crystal & case & method & remark & result \\
\hline
an isolated pair of neutral P and Te atoms & lowest electronic state found, relative to the separate atoms & scalar-relativistic PBE0 & not checked against measurements & pair potential V(r) at r = 0.6 Å 856.9 eV; pair potential V(r) at r = 0.7 Å 517.7 eV; pair potential V(r) at r = 0.8 Å 317.4 eV; pair potential V(r) at r = 0.9 Å 202.2 eV; pair potential V(r) at r = 1 Å 133.7 eV; pair potential V(r) at r = 1.1 Å 90.40 eV \\
pair of neutral F and W atoms in vacuum & zero of energy at infinitely separated atoms, lowest electronic state obtained & scalar-relativistic r2SCAN & not checked against measurements; lacks spin-orbit coupling, which matters here & pair potential V(r) at r = 0.8 Å 164.1 eV; pair potential V(r) at r = 0.9 Å 95.46 eV; pair potential V(r) at r = 1 Å 55.40 eV; pair potential V(r) at r = 1.1 Å 31.25 eV; pair potential V(r) at r = 1.2 Å 16.37 eV; pair potential V(r) at r = 1.3 Å 7.261 eV \\
pair of neutral Rb and Sn atoms in vacuum & zero of energy at infinitely separated atoms, lowest electronic state obtained & scalar-relativistic PBE0 & not checked against measurements & pair potential V(r) at r = 0.7 Å 937.1 eV; pair potential V(r) at r = 0.8 Å 569.5 eV; pair potential V(r) at r = 0.9 Å 352.3 eV; pair potential V(r) at r = 1 Å 226.3 eV; pair potential V(r) at r = 1.1 Å 150.6 eV; pair potential V(r) at r = 1.2 Å 102.8 eV \\
pair of neutral Cs and Re atoms in vacuum & zero of energy at infinitely separated atoms, lowest electronic state obtained & scalar-relativistic PBE0 & not checked against measurements; lacks spin-orbit coupling, which matters here & pair potential V(r) at r = 2 Å 4.662 eV; pair potential V(r) at r = 2.2 Å 2.173 eV; pair potential V(r) at r = 2.4 Å 0.870 eV; pair potential V(r) at r = 2.6 Å 0.211 eV; pair potential V(r) at r = 2.8 Å -0.164 eV; pair potential V(r) at r = 3 Å -0.353 eV \\
isolated neutral Rb–Rb diatomic system & zero of energy at infinitely separated atoms, lowest electronic state obtained & scalar-relativistic LDA & not checked against measurements & pair potential V(r) at r = 3.5 Å -0.511 eV \\
an isolated pair of neutral Fe and Re atoms & lowest electronic state found, relative to the separate atoms & scalar-relativistic LDA & not checked against measurements & pair potential V(r) at r = 0.7 Å 690.6 eV; pair potential V(r) at r = 0.8 Å 381.8 eV; pair potential V(r) at r = 0.9 Å 216.8 eV \\
an isolated pair of neutral Nb and Re atoms & lowest electronic state found, relative to the separate atoms & scalar-relativistic MP2 & not checked against measurements; lacks spin-orbit coupling, which matters here; far from CCSD(T), as second order isn't enough & pair potential V(r) at r = 1.6 Å -2.622 eV; pair potential V(r) at r = 1.8 Å -10.33 eV \\
pair of neutral As and Cs atoms in vacuum & zero of energy at infinitely separated atoms, lowest electronic state obtained & scalar-relativistic LDA & not checked against measurements & pair potential V(r) at r = 0.3 Å 10566.4 eV; pair potential V(r) at r = 0.35 Å 7176.5 eV; pair potential V(r) at r = 0.4 Å 4987.7 eV; pair potential V(r) at r = 0.45 Å 3509.1 eV; pair potential V(r) at r = 0.5 Å 2554.8 eV; pair potential V(r) at r = 0.6 Å 1456.7 eV \\